GaZn2CuS4 (space group #121), electrons in the conduction band; r2SCAN+SOC; Seebeck coefficient at 900 K (doping 1e+18 per cm³) -432 μV/K; Seebeck coefficient at 900 K (doping 1e+19 per cm³) -240 μV/K; Seebeck coefficient at 900 K (doping 1e+20 per cm³) -93 μV/K